Calculated properties

added W atom in a-WN, optimized from starting points in the largest free-volume pockets, avg. over sites by RPBE on r2SCAN geometries (remark: not checked against measurements; a learned potential made the glass) -> formation energy with μ_W = E(bulk W) 0.89 eV
WN in Pm-3m, No. 221, Al_W defect, chemical potentials bounded by the elemental phases or spontaneous vacancy formation, competing compounds not considered by r2SCAN (remark: not checked against measurements) -> heat of solution of bulk aluminum at the W-rich limit 0.63 eV, heat of solution of bulk aluminum at the N-rich limit -0.33 eV
added Y atom in a-Si4O5N2, +1 charge state, Fermi level at the middle of the gap, averaged over supercells using the most stable site in each by r2SCAN (remark: not checked against measurements; a learned potential made the glass) -> formation energy with μ_Y = E(bulk Y) -2.13 eV, E_sol vs. isolated Y atom -6.24 eV
single Al atom inserted into an amorphous SiN:H network with 20 at.% H, +1 charge state, Fermi level at the middle of the gap, averaged over supercells using the most stable site in each by r2SCAN+rVV10 on r2SCAN geometries (remark: not checked against measurements; the glass is a bond-switching model; the guest binds to a flaw of the glass in some cells) -> formation energy with μ_Al = E(bulk Al) -0.91 eV, E_sol vs. isolated Al atom -4.65 eV
TiTaN2 in I4_1/amd, No. 141, Co_Ti defect, ordered alloy by PBEsol on r2SCAN geometries (remark: not checked against measurements) -> solution energy of Co relative to bulk Co and bulk Ti 4.17 eV
amorphous silicon oxycarbide with 9% C and no H (modelled as Si42C10O64), one Kr atom, at one cell's lowest site, centred 3.49 Å from the nearest atom of the undisturbed glass, closest contact Kr to O 3.49 Å by PBE0-D3(BJ) on r2SCAN+rVV10 geometries (remark: not checked against measurements; the glass is a bond-switching model) -> incorporation energy relative to the isolated gas species (negative if bound) -0.34 eV
added Be atom in a-Ta2N, optimized from starting points in the largest free-volume pockets, avg. over sites by PBEsol on r2SCAN geometries (remark: not checked against measurements; a learned potential made the glass; the glass settled further at some sites) -> formation energy with μ_Be = E(bulk Be) -0.32 eV
TiN in Fm-3m, No. 225, O_i defect, energetically preferred site, O with 4 Ti and 4 N neighbors, referenced to O2 gas by r2SCAN (remark: not checked against measurements) -> dissolution energy neglecting zero-point vibrations 1.98 eV, ZPE-corrected solution energy 2.06 eV
Co in Fm-3m, No. 225, F trapped at a vacancy, ferromagnetic state, 9-fold Co-coordinated F, including the cost of creating the vacancy, HF as F source and H2 as by-product by r2SCAN on rescaled RPBE geometries (remark: not checked against measurements; this functional tends to overestimate metals' moments) -> dissolution energy neglecting zero-point vibrations 3.22 eV, solution energy including RPBE zero-point energy 3.13 eV
amorphous hydrogenated silicon carbonitride (a-SiCN:H) containing 21 at.% hydrogen (Si46N32C26H28 model), one CO2 molecule, min.-energy site, 1 cell, d(center–nearest atom) = 1.59 Å in pristine glass, min. contact d(O···H) = 1.94 Å by r2SCAN+rVV10 (remark: not checked against measurements; the glass is a bond-switching model; for the intact gas, which may also react with the glass) -> incorporation energy relative to the isolated gas species (negative if bound) 0.43 eV, ZPE correction to the solution energy 0.04 eV
low-density a-SiO2, one He atom, min.-energy site, 1 cell, d(center–nearest atom) = 3.17 Å in pristine glass, min. contact d(He···O) = 3.17 Å by rev-vdW-DF2 on r2SCAN+rVV10 geometries (remark: not checked against measurements; the glass is a bond-switching model) -> incorporation energy relative to the isolated gas species (negative if bound) -0.05 eV
RuAl in Pm-3m, No. 221, Pd_Ru defect by PBEsol on r2SCAN geometries (remark: not checked against measurements) -> solution energy of Pd relative to bulk Pd and bulk Ru -1.03 eV
an extra Zn atom in amorphous Si3N4, charge 0, mean over cells' lowest sites by HSE06 on r2SCAN geometries (remark: not checked against measurements; a learned potential made the glass; the guest binds to a flaw of the glass in some cells) -> E_sol vs. isolated Zn atom -0.45 eV
methyl-terminated OSG (SiCOH) with Me/Si ≈ 0.67 (Si27C18O45H54 cell), one Cl2 molecule, min.-energy site, 1 cell, d(center–nearest atom) = 2.87 Å in pristine glass, min. contact d(Cl···O) = 2.72 Å by r2SCAN on r2SCAN+rVV10 geometries (remark: not checked against measurements; the glass is a bond-switching model; for the intact gas, which may also react with the glass) -> incorporation energy relative to the isolated gas species (negative if bound) -0.17 eV
Ti5Si3 in P6_3/mcm, No. 193, Ru_Ti defect, most favorable crystallographically distinct site by optB86b-vdW on r2SCAN geometries (remark: not checked against measurements) -> solution energy of Ru relative to bulk Ru and bulk Ti 0.04 eV
a-ZrO2, one He atom, min.-energy site, 1 cell, d(center–nearest atom) = 2.43 Å in pristine glass, min. contact d(He···Zr) = 2.48 Å by rev-vdW-DF2 on r2SCAN+rVV10 geometries (remark: not checked against measurements; a learned potential made the glass) -> incorporation energy relative to the isolated gas species (negative if bound) 0.23 eV
NbAl3 in I4/mmm, No. 139, F_i defect, energetically preferred site, F with 2 Al and 1 Nb neighbors, referenced to F2 gas by PBEsol on rescaled r2SCAN geometries (remark: not checked against measurements) -> dissolution energy neglecting zero-point vibrations -0.54 eV, energy of dissolution (r2SCAN ZPVE included) -0.50 eV
an extra La atom in amorphous SiO2 with one OH group to six Si, charge +2, Fermi level at mid-gap, mean over cells' lowest sites by DD-PBE0 on r2SCAN geometries (remark: not checked against measurements; the glass is a bond-switching model; charge or spin leaves the guest in some cells) -> E_sol vs. isolated La atom -6.37 eV
a-SiN:H ([H] = 20 at.%, cell composition Si44N62H26), one triplet O2 molecule, min.-energy site, 1 cell, d(center–nearest atom) = 2.55 Å in pristine glass, min. contact d(O···H) = 2.61 Å by PBE0-D3(BJ) on r2SCAN+rVV10 geometries (remark: not checked against measurements; the glass is a bond-switching model; the search can miss sites where the gas takes an electron or reacts) -> incorporation energy relative to the isolated gas species (negative if bound) -0.26 eV
NbN in P-6m2, No. 187, Mo_i defect by optB86b-vdW on r2SCAN geometries (remark: not checked against measurements) -> heat of solution of Mo from bulk molybdenum 11.69 eV
a-SiO2 (1 OH per 6 Si, Si36O75H6 supercell), one CH4 molecule, most stable site in a single supercell, center 3.34 Å from the nearest unperturbed host atom, shortest guest–host distance d(H–H) = 2.57 Å by rev-vdW-DF2 on r2SCAN+rVV10 geometries (remark: not checked against measurements; the glass is a bond-switching model) -> incorporation energy relative to the isolated gas species (negative if bound) -0.34 eV
TaSi2 in P6_222, No. 180, Au_Ta defect by r2SCAN (remark: not checked against measurements) -> solution energy of Au relative to bulk Au and bulk Ta 4.06 eV
single Ca impurity atom in glassy SiOₓ with x = 1.5, charge 0 e, most stable site in each amorphous cell, cell-averaged by DD-PBE0 on r2SCAN geometries (remark: not checked against measurements; the glass is a bond-switching model; the glass settled further in some cells) -> E_sol vs. isolated Ca atom -1.55 eV
ZrSi2 in Cmcm, H trapped at a vacancy of Si, the lowest of the inequivalent Si sites, H next to 2 Zr and 2 Si, including the vacancy's formation, H taken from H2 gas, removed Si referred to the pure element by r2SCAN+rVV10 on rescaled r2SCAN geometries (remark: not checked against measurements) -> dissolution energy neglecting zero-point vibrations 0.91 eV, energy of dissolution (r2SCAN ZPVE included) 0.93 eV
Hf in P6_3/mmc, No. 194, Ru_i defect by r2SCAN (remark: not checked against measurements) -> heat of solution of Ru from bulk ruthenium 1.49 eV
Al3Sc in Pm-3m, No. 221, Ge_Al defect, chemical potentials bounded by the elemental phases or spontaneous vacancy formation, competing compounds not considered by r2SCAN (remark: not checked against measurements) -> heat of solution of bulk germanium at the Al-rich limit 0.33 eV, heat of solution of bulk germanium at the Sc-rich limit -0.32 eV
added Mo atom in a-Zr2Al2O7, charge 0 e, most stable site in each amorphous cell, cell-averaged by HSE06 on r2SCAN geometries (remark: not checked against measurements; a learned potential made the glass; an electronic state is unsure) -> E_sol vs. isolated Mo atom -1.58 eV
added Al atom in a-Ti47N33O20, optimized from starting points in the largest free-volume pockets, avg. over sites by PBEsol on r2SCAN geometries (remark: not checked against measurements; a learned potential made the glass) -> formation energy with μ_Al = E(bulk Al) -0.14 eV
CoSi2 in Fm-3m, No. 225, Al_Si defect by r2SCAN (remark: not checked against measurements) -> solution energy of Al relative to bulk Al and bulk Si 0.23 eV
TiC in Fm-3m, No. 225, Mg_Ti defect by optB86b-vdW on r2SCAN geometries (remark: not checked against measurements) -> solution energy of Mg relative to bulk Mg and bulk Ti 4.60 eV
Pd2Si in P-62m, No. 189, O_i defect, lowest-energy site, O referenced to H2O with H2 as by-product by r2SCAN+rVV10 on rescaled r2SCAN geometries (remark: not checked against measurements) -> dissolution energy neglecting zero-point vibrations 1.93 eV, energy of dissolution (r2SCAN ZPVE included) 1.69 eV
added Co atom in a-SiO2, +3 charge state, Fermi level at the middle of the gap, averaged over supercells using the most stable site in each by PBEsol on r2SCAN geometries (remark: not checked against measurements; a learned potential made the glass; charge or spin leaves the guest in some cells) -> formation energy with μ_Co = E(bulk Co) 8.84 eV, E_sol vs. isolated Co atom 3.02 eV